DFT results

formula  space group  system  functional  remark  result
Rh  Fm-3m, cubic  cleavage along a (111) plane doped with P at Rh sites, 4.0 P per nm² or 1 per 4 primitive cells of the plane, neutral cell, cut between atomic planes 2.19 Å apart  PBEsol on rescaled r²SCAN geometries  not checked against measurements  ideal work of separation to form two relaxed surfaces 4.07 J m-2
BaTiO3  P4mm, tetragonal  decohesion between adjacent (001) planes, tetragonal perovskite structure, with a stepped cut in a cell of 7.94 × 7.94 Å  r2SCAN meta-GGA  not checked against measurements; in r2SCAN the structure is unstable, or nearly so, even before it's strained; may depend on the slab's thickness  relaxed cleavage energy (sum over both faces, most stable structure found in r2SCAN) 2.14 J m-2
PbSe  Fm-3m, cubic  decohesion between adjacent (110) planes, cut between atomic planes 2.18 Å apart, with Pb and Se outermost on both sides  r2SCAN meta-GGA  not checked against measurements  relaxed cleavage energy (sum over both faces, 1×1 cell) 0.755 J m-2; ideal work of separation W_sep to create two unrelaxed surfaces 1.131 J m-2; peak tensile stress in unrelaxed cleavage 6.67 GPa; displacement jump at peak traction 0.65 Å; ideal work of separation per severed bond (no relaxation) 0.48 eV
SnS2  P-3m1, trigonal  decohesion between adjacent (0001) planes, 1T polytype, cut between atomic planes 3.03 Å apart, with S outermost on both sides  optB88-vdW on rescaled r²SCAN+rVV10 geometries  not checked against measurements  relaxed cleavage energy (sum over both faces, 1×1 cell) 0.335 J m-2; ideal work of separation W_sep to create two unrelaxed surfaces 0.335 J m-2; σ_max in rigid decohesion (estimated at the r2SCAN+rVV10 peak-traction opening) 1.45 GPa
SrO  Fm-3m, cubic  decohesion between adjacent (211) planes, cut between atomic planes 1.05 Å apart, with Sr and O outermost on both sides  HSE06 on r²SCAN geometries  not checked against measurements; may depend on the slab's thickness  relaxed cleavage energy (sum over both faces, 1×1 cell) 2.88 J m-2
Cu  Fm-3m, cubic  cleavage along a (111) plane doped with Sn at Cu sites, 9.04 Sn per nm² or 1 per 2 primitive cells of the plane, neutral cell, cut between atomic planes 2.06 Å apart  RPBE on rescaled r²SCAN geometries  not checked against measurements; the guests by themselves already part the crystal  ideal work of separation to form two relaxed surfaces 0.807 J m-2
TiO2  P4_2/mnm, tetragonal  decohesion between adjacent (111) planes, rutile-type structure, a corrugated cut whose sides interlock by 0.24 Å, with O outermost on both sides  PBEsol on rescaled r²SCAN geometries  not checked against measurements; may depend on the slab's thickness; the clean faces are a reconstruction, which may need heat to form  relaxed cleavage energy (sum over both faces, 1×1 cell) 2.26 J m-2
Ru  P6_3/mmc, hexagonal  cleavage along a (0001) plane doped with Co at Ru sites, 3.95 Co per nm² or 1 per 4 primitive cells of the plane, neutral cell, cut between atomic planes 2.13 Å apart  r²SCAN+rVV10 on r²SCAN geometries  not checked against measurements  ideal work of separation to form two relaxed surfaces 6.24 J m-2
TaP  I4_1md, tetragonal  decohesion between adjacent (100) planes, NbAs-type structure, a cut that shares one atomic plane's atoms between the two sides, with Ta and P outermost on both sides  r²SCAN+rVV10 on r²SCAN geometries  not checked against measurements; r2SCAN probably overstates the clean faces' magnetism; the clean faces are a reconstruction, which may need heat to form  relaxed cleavage energy (sum over both faces, 1×1 cell) 5.63 J m-2
Co  P6_3/mmc, hexagonal  decohesion between adjacent (11-20) planes, cut between atomic planes 1.23 Å apart  RPBE on rescaled PBEsol geometries  not checked against measurements  relaxed cleavage energy (sum over both faces, 1×1 cell) 4.41 J m-2; ideal work of separation W_sep to create two unrelaxed surfaces 4.58 J m-2; rigid-block cohesive strength estimated at the separation of maximum traction in PBEsol 29.1 GPa
NiGe  Pnma, orthorhombic  decohesion between adjacent (001) planes, MnP-type structure, axes b < a < c, cut between atomic planes 1.00 Å apart, with Ge outermost on both sides  RPBE on rescaled r²SCAN geometries  not checked against measurements  relaxed cleavage energy (sum over both faces, 1×1 cell) 2.37 J m-2; ideal work of separation W_sep to create two unrelaxed surfaces 2.55 J m-2; maximum traction under rigid separation (estimated at the r2SCAN peak-traction opening) 18.4 GPa
Ti2AlN  P6_3/mmc, hexagonal  decohesion between adjacent (10-10) planes, MAX-phase structure, a corrugated cut whose sides interlock by 0.86 Å, with Al outermost on both sides  r²SCAN+rVV10 on r²SCAN geometries  not checked against measurements  relaxed cleavage energy (sum over both faces, 1×1 cell) 4.23 J m-2